Calculated properties

Mg/Mo co-doped tetragonal HfO2 (P42/nmc) with 6.25% Mg and 6.25% Mo on the cation sites, zero external stress, random alloy modelled by one Hf28Mg2Mo2O64 SQS by r²SCAN+rVV10 (remark: the tetragonal cell is distorted, and is tetragonal only on average) => effective coordination number around Mg 5.9, average first-shell bond length of Mg 2.150 Å, effective coordination number around Hf 6.7, average first-shell bond length of Hf 2.132 Å, effective coordination number around Mo 4.5, average first-shell bond length of Mo 1.840 Å